Simulation summary

Compound; Space group; System; Theory; Density of states within about 0.4 eV of the Fermi level [states/eV per atom]
Sr3Pd; Cmcm; Ca substituting for Sr (14-fold site), 1 in 18; DFT-PBEsol; 0.689
tetragonal Au5InGe; No. 123; zinc incorporated on the indium sublattice, substitution level 1/4; DFT-PBEsol; 0.317